Crystal, Case, Method, Remark, XPS chemical shift of Si 2p3/2 relative to silicon bonded to 2 N and 2 C in gaseous BDMADMS [eV]
amorphous InGaZnO4 surface at a coverage of 6.9 OH per nm², "Si atom (bonded to 2 N and 2 C) of intact adsorbed SiMe2(NMe2)2, surface coverage 0.86 nm⁻²", HSE06 ΔSCF on r2SCAN+rVV10 geometries, "not checked against measurements; one small patch, and a learned potential made the glass; the surface is metastable, as it has a lower form; a bond of the surface opens", 0.17